With RPBE//rev-vdW-DF2, we obtain for the reaction Hf(N(CH3)2)3(Cp)* → Hf(N(CH3)2)2(Cp)* + N(CH3)2* on Hf/N-terminated HfN(100) (remark: only an estimate, as no saddle converged) an E_a,app (from the gas-phase reactant) of 0.86 eV. With r2SCAN+rVV10, we obtain for the short-circuited Ir/PbZr0.5Ti0.5O3/Ir heterostructure (tetragonal P4mm film, all layers (001)-oriented) (16 cation planes thick, ending in (Zr,Ti)O2 below and PbO above, ordered alloy, fcc Ir strained to fit the film, abrupt single-domain model, polarized toward the top interface, planes counted from the interface that the polarization points away from) (remark: not checked against measurements) an average atoms-in-molecules (AIM) charge per cation in cation layer 1 of 2.37 e, an average atoms-in-molecules (AIM) charge per cation in cation layer 2 of 1.40 e, an average atoms-in-molecules (AIM) charge per cation in cation layer 3 of 2.45 e, an average atoms-in-molecules (AIM) charge per cation in cation layer 4 of 1.40 e, an average atoms-in-molecules (AIM) charge per cation in cation layer 5 of 2.45 e and an average atoms-in-molecules (AIM) charge per cation in cation layer 6 of 1.40 e. Calculations on the reaction Si-N + H2S → Si-SH + H-N of one molecule with one Si-N bond in amorphous SiOCN with 11% H (modelled as Si40O40N18C10H14) (at one 1.74 Å bond picked for a low transition state, with the attacked Si bonded to 1 O, 1 N and 2 C, and the leaving N to 1 H and 2 Si at angles of 113° and 121° to the bond) with rev-vdW-DF2 on r2SCAN+rVV10 geometries (remark: the same calculation in r2SCAN+rVV10 missed its lab check on reaction energies; the glass is a bond-switching model; the attacked bond doesn't fully break) yield a ΔE_rxn (vs. free molecule + empty glass, negative = favourable) of 0.19 eV. Calculations on Ag_i in amorphous Zn2SiO4 (total charge +1, sample mean over the set of cells) with HSE06 on r2SCAN geometries (remark: not checked against measurements; a learned potential made the glass) yield a diffusion barrier for 10 Å of travel starting at the global-minimum site of 1.88 eV. Calculations on an N atom (bonded to 2 C, and to Si of the surface) of intact adsorbed 1,2,4-triazole on amorphous SiO2 bearing 4.1 fluorine atoms per square nanometer (adsorbate coverage of 0.69 per nm²) with r2SCAN on r2SCAN+rVV10 geometries (remark: one small patch, and a learned potential made the glass; the surface is metastable, as it has a lower form) yield a Q_Bader of N (ground state) of -1.39 e, an atoms-in-molecules (AIM) charge on N with the core vacancy present and its charge counted of -1.21 e and a number of electrons gained by the adsorbate on core-hole formation from Bader analysis, which overestimates the charge transfer of 0.12. With LAK with a full core hole on r2SCAN geometries, we obtain for an O atom (neighbours Ga at 1.92 Å (which has 4 O), Ga at 1.99 Å (4 O), In at 2.10 Å (5 O), Zn at 2.32 Å (4 O); 3.8 Å from the defect) at an O vacancy (charge +2; the missing O was bonded to 2 Ga and 1 Zn; nearest metals Zn at 1.9 Å, Ga at 2.2 Å, Zn at 2.5 Å, Zn at 2.6 Å and Ga at 2.9 Å) in In-Ga-Zn oxide (amorphous, 1:1:2 metal atomic ratio) (1 eV smearing, energy calibration from the experimental ZnO peak position) (remark: such values missed their lab check; a learned potential made the glass; includes a lasting rearrangement of the glass) a leading-edge position of the O K-edge XAS at σ_abs = 0.25 Mb of 532.24 eV, a center of mass of the O K-edge XAS spectrum between 528 and 548 eV of 538.27 eV, an O K-edge NEXAFS peak position (1st of 3) of 535.6 eV, an energy of the 2nd of 3 peaks in the O K-edge XANES of 537.9 eV and an O K-edge XAS peak energy E_peak (3rd of 3) of 543.5 eV. With r2SCAN+rVV10, we obtain for the reaction O-BCl2* + H2O → O-BCl(OH)* + HCl (co-reactant's ligand exchange; following O-H* + BCl3 → O-BCl2* + HCl; the grafted B is bonded to one O of the surface) on α-Al2O3(0001) bearing 15.3 bridging OH per nm² (hydroxylated) (in-plane supercell area of 1.37 nm²) a Δμ_⊥ per cell after the step vs. the surface before it (positive outward, any gas product removed) of -0.12 e Å. Calculations on the reaction Ge-O + NH3 → Ge-NH2 + H-O of one molecule with one Ge-O bond in amorphous-phase GeO2 (one typical bond, r = 1.76 Å, attacked Ge (O at 1.76, 1.76, 1.76 and 1.77 Å), leaving O (2 Ge, 126° to the bond)) with r2SCAN+rVV10 (remark: barely checked against measurements; a learned potential made the glass; other bonds change too; probably about 0.2 eV too low, to judge by coupled cluster on molecules; the highest of 2 saddles; includes the molecule's move from another atom, where it may react more easily; a higher saddle may lie on the way) yield a transition-state energy above the molecule's lowest state beside the bond of 1.93 eV. Calculations on SrZrO3 perovskite, 2 K_Sr + 1 V_O per 8 f.u. (most stable of the arrangements considered, mechanically free, symmetry Pm, pseudocubic a, b, c from shortest to longest) with r2SCAN+rVV10 (remark: not checked against measurements) yield a lattice constant a of 4.109 Å, a unit-cell dimension b of 4.113 Å, a unit cell parameter c of 4.114 Å, a volume per formula unit of 69.55 Å^3, a ⟨B–X–B⟩ angle (B = octahedral cation, X = bridging anion) of 160.5 deg and a largest departure of a unit-cell angle from 90° of 0.1 deg. Calculations on a substitutional osmium impurity in cubic diamond (C) (charge -1, spin 1/2, about C3v symmetry, nucleus: C with 4 C at 1.51 to 1.55 Å, 3.82 Å from the atom with the most spin, mean of 3 alike) with r2SCAN on HSE06 geometries yield a net unpaired spin inside the atomic Voronoi polyhedron of 0.024 electrons. With DD-PBE0 on HSE06 geometries, we obtain for a pair made of calcium replacing aluminum and zirconium replacing aluminum in w-AlN (q = +1, S = 1/2, approximately C1 symmetry) a sum of Al atomic spin populations of 0.00 electrons, a sum of Ca atomic spin populations of 0.05 electrons, a sum of N atomic spin populations of 0.95 electrons and a sum of Zr atomic spin populations of 0.00 electrons. Calculations on the etch step (*N)2(*NH)Ti(NH2) + HF(g) → (*N)2(*NH)TiF + NH3(g) (HF replacing NH2; Ti in place of the reacting Si atom) on β-Si3N4(0001) with 6.0 NH2 and 6.0 NH per nm² (1.50 nm² cell) with HSE06-D3(BJ)//r2SCAN+rVV10 with a CCSD(T) cluster correction (remark: r2SCAN+rVV10 missed its lab check on barriers; a higher saddle may lie on the way; the saddle covers only a later part of the step) yield an activation energy barrier with the start of the path taken as zero of 0.05 eV, an energy of the transition state with respect to the infinitely separated reactants of -1.23 eV and a ΔE_overall (maximum of later-state minus earlier-state energy, incl. desorption) of 0.22 eV. Calculations on Mg/Ta co-doped orthorhombic Pbcn Hf0.5Zr0.5O2 with 6.25% Mg and 12.5% Ta on the cation sites (fully relaxed, single Hf13Zr13Ta4Mg2O64 SQS) with r2SCAN+rVV10 yield an effective coordination number around Ta of 5.7, an average length of bonds to Ta of 1.986 Å, an effective coordination number around Hf of 5.8, an average length of bonds to Hf of 2.076 Å, an effective coordination number around Zr of 5.6 and an average length of bonds to Zr of 2.087 Å. With rev-vdW-DF2//r2SCAN+rVV10, we obtain for the removal of one surface atom as Co(g) on 8.2 S atoms nm⁻² on initially bare CoSi2(111) ending in a Si-Co-Si trilayer (surface area of 1.10 nm² per cell) (remark: not checked against measurements; a rebuilt layer, which a real surface needn't reach; an upper bound) an energy of removal at the most favourable site found, using surface ligands where any are needed of 6.40 eV. Calculations on rutile GeO2 (P42/mnm) containing 1.5×10²¹ cm⁻³ substitutional Ta on Ge sites (4.17% site fraction) (without spin-orbit coupling, periodic arrangement of neutral dopant atoms, undoped bulk r2SCAN cell dimensions) with r2SCAN (remark: not checked against measurements; dopant states pin the Fermi level, so the carrier count is an estimate) yield a scattering potential of the dopant for conduction electrons (product of cell volume and r.m.s. matrix element, wave vector change 0.73 Å⁻¹, 1.54 eV from the band edge) of 26 eV Å³. With DD-PBE0 on HSE06 geometries, we obtain for a pair made of strontium replacing hafnium and an oxygen vacancy defect in ferroelectric orthorhombic HfO2 (charge +1, spin 1/2, on the O site with 3 Hf at a mean 2.10 Å, about C1 symmetry, nucleus: Hf with 7 O at 2.05 to 2.26 Å, 2.08 Å from the atom with the most spin) (remark: this charge is never the stable one; the electron may be partly the host's own) a net unpaired spin inside the atomic Voronoi polyhedron of -0.013 electrons. With transition-state theory on PBEsol, we obtain for a single Ru adatom at an A step (with a square microfacet), with Sn in every third site of its edge, of Ru(0001) (remark: the same calculation in r2SCAN+rVV10 missed its lab check on barriers; the adatom is metastable, as it's lower once it enters or rearranges the surface; functionals disagree on its spin; the added element's arrangement is assumed; the prefactor is assumed, and may be tenfold off) a k_ex,down per path (T = 25 °C) of 38000 s⁻¹, a k_ex,down per path (T = 100 °C) of 1.5e+06 s⁻¹, a k_ex,down per path (T = 250 °C) of 9.8e+07 s⁻¹ and a k_ex,down per path (T = 400 °C) of 1e+09 s⁻¹. With r2SCAN+rVV10, we obtain for an F atom (bonded to Si of the surface; 1.4 Å below the adsorbate-free surface's top heavy atom) of reacted SF4 (split into F2S (with no bond to the surface) and 2 × F (on Si)) on Cl/Si(100)-(2×1) (1 ML, one Cl per dimer atom) (adsorbate coverage of 0.85 per nm²) (remark: other products may be lower) a F–Si bond length to the surface of 1.62 Å. Calculations on a surface Ti atom (bonded to 8 Si, and to C and Co of the adsorbate; 0.1 Å below the adsorbate-free surface's top heavy atom) beside reacted Co(CO)3(NO) (split into C3CoO3 (on Si and Ti), N (on Si and Ti) and O (on Si and Ti)) on clean C54-TiSi2(001) (adsorbate coverage of 0.64 per nm²) with RPBE ΔSCF on r2SCAN+rVV10 geometries (remark: its lab check passed, but had no case like this; the thin slab distorts; the surface is metastable, as it has a lower form; other products may be lower) yield a Ti 2p3/2 chemical shift referenced to the substrate's own Ti 2p3/2 line of 0.49 eV. Calculations on an O atom (bonded to 2 In and 1 Ga; to 3 In and 1 Ga without the defect; 2.76 Å from the defect) at an O vacancy (charge +2; the missing O was bonded to 2 In and 1 Ga; nearest metals Ga at 2.0 Å, In at 2.5 Å, In at 3.0 Å, In at 3.2 Å and Ga at 3.4 Å) in amorphous oxide of In and Ga in the atomic ratio 3:1 with r2SCAN (remark: not checked against measurements; a learned potential made the glass; includes a lasting rearrangement of the glass; without the cell's charged background, about 0.2 eV higher per unit of positive charge; with the core hole its sign may differ) yield an initial-state O 1s core-level shift (CLS) from the mean O binding energy in the defect-free film of -0.21 eV and an initial-state O 1s core-level shift (CLS) from the same atom's binding energy in the pristine structure of -0.19 eV. With r2SCAN+rVV10//rev-vdW-DF2, we obtain for the reaction SiH3N(CH3)2* → SiH2N(CH3)2* + H* on Si-terminated MnP-type RhSi(011) (axes b < a < c) precovered with 3.8 CH2CHCH2 per nm² (in-plane cell area 1.58 nm²) (remark: the same calculation in rev-vdW-DF2 missed its lab check on clean surfaces' barriers; the layer has a lower arrangement that the search missed; the layer rearranges into a higher form than its reference, and a lower one may exist; any barrier to entering the layer is left out) an E_a,app (from the gas-phase reactant) of -0.83 eV. Calculations on the reaction SiCl2* → SiCl* + Cl* (decomposition of an adsorbed fragment; the group's Cl moves to a surface Si atom that is two bonds from its site) bridging the two atoms of one dimer (Si and Si) on otherwise clean Si0.5Ge0.5(001)-(2×1) coherently strained to Si (−2.0% strain) (A = 2.36 nm² per surface cell) with HSE06-D3(BJ)//r2SCAN+rVV10 (remark: not checked against measurements; one random arrangement of the alloy) yield a reaction energy of 0.11 eV and a ΔE to the best-site product found of 0.04 eV. Calculations on a pair made of scandium replacing silicon and vanadium replacing silicon in 4H-SiC (P63mc) (kk configuration on Si sites, total magnetic moment 1 μ_B for q = +1 and 0 μ_B for q = 0, metastable configuration for q = 0) with r2SCAN (remark: one charge would lose its carrier to a band; such values missed their lab check) yield a ħΩ (charge +1, +1/0 configuration coordinate) of 36 meV, an energy released on relaxing charge state 0 from the equilibrium geometry of charge state +1 to its own of 0.33 eV, a HR factor, q = 0, starting at the q = +1 geometry of 5.7, a ħΩ (charge 0, +1/0 configuration coordinate) of 48 meV and an emission linewidth at 0 K for electron capture by the +1 charge state of 0.38 eV. With r2SCAN+rVV10, we obtain for the reaction O-Zr(NMe2)3* + H2O → O-Zr(NMe2)2(OH)* + HNMe2 (co-reactant's ligand exchange; following O-H* + Zr(NMe2)4 → O-Zr(NMe2)3* + HNMe2; the grafted Zr is bonded to two O and one OH of the surface) on amorphous Ta2O5 surface with an OH density of 4.7 nm⁻² (A = 1.27 nm² per surface cell) (remark: this method missed its lab check on barriers; a higher saddle may lie on the way; one patch of a glass that a learned potential made; other bonds change too; the reference surface relaxed to a lower form; the starting fragment isn't quite the equation's) a reverse barrier from the adsorbed products of 1.82 eV and a ΔE‡_overall, largest rise from any state to a subsequent one, desorption step included of 0.88 eV.